intermetallic Pd4Pt5Sn4 (I4/m) by r2SCAN meta-GGA → mean Bader charge (Pd) -0.25 e, mean Bader charge (Pt) -0.61 e, mean Bader charge (Sn) 1.01 e
GeI8Li6 (Fm-3m) by r2SCAN+rVV10 → nearest neighbours (Ge–I) 2.99 Å, nearest neighbours (Li–I) 2.99 Å
F2O6PtS2 (P-3) by r2SCAN+rVV10 → bulk over shear modulus 1.89, longitudinal sound speed 3.07 km/s, transverse sound speed 1.71 km/s, mean sound speed 1.90 km/s, Debye temperature 237 K, minimum lattice thermal conductivity 0.63 W/(m K)
CsMnO4P (Pna2_1) by HSE06 hybrid DFT → calculated band gap 4.97 eV
AsCeFO4 (Pnma) by HSE06 hybrid DFT → calculated band gap 3.26 eV
KTl2PaBr8 (potassium thallium protactinium bromide) (P2/m) by HSE06 hybrid DFT → calculated least direct gap 2.08 eV, calculated band gap with spin-orbit coupling 1.89 eV, calculated least direct gap with spin-orbit coupling 1.92 eV
Sr2ZrSe4 (Pbam) by r2SCAN+rVV10 shifted to the HSE06 gap → refractive index at 589 nm (along a) 2.80, refractive index at 589 nm (along b) 2.85, refractive index at 589 nm (along c) 3.34
NaCdAuTe2 (Pccm) by r2SCAN+rVV10 → field gradient Vzz (Te) 19.2 ×10²¹ V/m², field gradient's asymmetry (Te) 0.46
intermetallic Ca3Mg2In3 (Immm) by r2SCAN meta-GGA → resistivity times mean free path along worst axis 30.6 ×10⁻¹⁶ Ω m²
O14P5Sb (Pnma) by r2SCAN meta-GGA → distance to the next valence band 0.00 eV
intermetallic Nb4Rh3Ir (Pmmm) by r2SCAN meta-GGA → elastic constant (C11) 402 GPa, elastic constant (C12) 181 GPa, elastic constant (C13) 138 GPa, elastic constant (C22) 409 GPa, elastic constant (C23) 181 GPa, elastic constant (C33) 399 GPa
Ca7N9NbSi2 (P2_1/m) by r2SCAN shifted to the HSE06 gap → refractive index at 589 nm (at 21° from c) 2.31, refractive index at 589 nm (at 19° from a) 2.37, refractive index at 589 nm (along b) 2.41
intermetallic Ca2InSn5 (Pbam) by r2SCAN meta-GGA → interband ε2 (3 eV) 5.8, interband ε2 (5 eV) 5.1
Cs3MnO4 (cesium manganese oxide) (Imm2) by r2SCAN+U → mean Bader basin volume (Cs) 35.5 Å³, mean Bader basin volume (Mn) 8.0 Å³, mean Bader basin volume (O) 18.3 Å³
KO7Si2U (P4/mbm) by r2SCAN+U → electron density of states mass 12 m_e, effective density of conduction states at 300 K 9.9e+20 per cm³, distance to the next conduction band of its spin 0.00 eV, hole density of states mass 36 m_e, effective density of valence states at 300 K 5.4e+21 per cm³, distance to the next valence band of its spin 0.00 eV
Mg2Pd4AuTe (R-3m) by r2SCAN meta-GGA → electrons per atom (filled shells, Te 5p) 4.3, band centre from the Fermi level (filled shells, Te 5p) -5.00 eV
BaCo4Sb2O12 (I4/m) by r2SCAN+U → electrons per atom (filled shells, Ba 5p) 5.9, band centre from the valence band top (filled shells, Ba 5p) -11.10 eV, electrons per atom (filled shells, Co 3d) 7.1, band centre from the valence band top (filled shells, Co 3d) -2.16 eV, electrons per atom (filled shells, Sb 5s) 0.7, band centre from the valence band top (filled shells, Sb 5s) -8.20 eV
intermetallic PtGa2Al8 (C2/m) by r2SCAN meta-GGA → width of hyperbolic range 0.00 eV, mean interband ε2 from 800 to 2500 nm 72
SrLa2WO7 (strontium lanthanum tungsten oxide) (P2_1/c) by r2SCAN meta-GGA → gap slope with pressure -18.6 meV/GPa, calculated gap slope with log volume 1.95 eV, calculated least direct gap slope with log volume 1.63 eV, hydrostatic bulk modulus 105 GPa
intermetallic PdAl (R-3) by r2SCAN meta-GGA → nearest neighbours (Pd–Al) 2.58 Å
TiWCr (I4mm) by r2SCAN meta-GGA → plasma frequency 5.47 eV, rms Fermi velocity 4.15 ×10⁵ m/s, resistivity times mean free path 7.46 ×10⁻¹⁶ Ω m², lowest plasma frequency 3.70 eV, highest plasma frequency 6.16 eV, resistivity times mean free path along best axis 5.88 ×10⁻¹⁶ Ω m²
RbCu4P2 (rubidium copper phosphide) (R-3m) by r2SCAN meta-GGA → reflectance (450 nm) 41 %, reflectance (550 nm) 40 %, reflectance (633 nm) 34 %, reflectance (650 nm) 34 %
La2CoCrO6 (lanthanum cobalt chromium oxide) (P2_1/c) by r2SCAN+U shifted to the HSE06 gap → onset of direct absorption at 1 per μm 3.17 eV, calculated onset above band gap 0.20 eV, onset of direct absorption at 10 per μm 3.56 eV, direct absorption at 589 nm 0.00 per μm, efficiency of an ideal solar cell 0.5 μm thick by direct absorption 3.0 %
S3Sb16Se21 (P-1) by r2SCAN+rVV10 → electron density of states mass 1.3 m_e, effective density of conduction states at 300 K 3.8e+19 per cm³, distance to the next conduction band 0.00 eV, hole mass 1.2 m_e, hole density of states mass 2.3 m_e, effective density of valence states at 300 K 8.7e+19 per cm³